{"formula": "NbMn₄Ni₁₅", "sg": "#123", "xc": "r2SCAN", "Drude plasma energy ħΩ_p [eV]": 3.04, "rms Fermi velocity ⟨v_F²⟩^(1/2) [×10⁵ m/s]": 2.94, "electrical resistivity times electron MFP [×10⁻¹⁶ Ω m²]": 19.2, "plasma frequency along the direction where it is lowest [eV]": 2.20, "maximum plasma energy ħω_p [eV]": 3.39, "ρ × λ (best axis) [×10⁻¹⁶ Ω m²]": 15.6}
{"formula": "Nb₃VRu", "sg": "#12", "xc": "r2SCAN", "Drude plasma energy ħΩ_p [eV]": 5.02, "rms Fermi velocity ⟨v_F²⟩^(1/2) [×10⁵ m/s]": 5.07, "electrical resistivity times electron MFP [×10⁻¹⁶ Ω m²]": 10.9, "plasma frequency along the direction where it is lowest [eV]": 4.18, "maximum plasma energy ħω_p [eV]": 6.03, "ρ × λ (best axis) [×10⁻¹⁶ Ω m²]": 7.53}
{"formula": "AcSnH", "sg": "#63", "xc": "r2SCAN", "Drude plasma energy ħΩ_p [eV]": 2.44, "rms Fermi velocity ⟨v_F²⟩^(1/2) [×10⁵ m/s]": 5.06, "electrical resistivity times electron MFP [×10⁻¹⁶ Ω m²]": 47.2, "plasma frequency along the direction where it is lowest [eV]": 1.54, "maximum plasma energy ħω_p [eV]": 3.31, "ρ × λ (best axis) [×10⁻¹⁶ Ω m²]": 28.8}
{"formula": "Pd4SnB", "sg": "Cmc21", "xc": "r2SCAN", "Drude plasma energy ħΩ_p [eV]": 4.07, "rms Fermi velocity ⟨v_F²⟩^(1/2) [×10⁵ m/s]": 5.13, "electrical resistivity times electron MFP [×10⁻¹⁶ Ω m²]": 16.4, "plasma frequency along the direction where it is lowest [eV]": 3.48, "maximum plasma energy ħω_p [eV]": 4.84, "ρ × λ (best axis) [×10⁻¹⁶ Ω m²]": 12.5}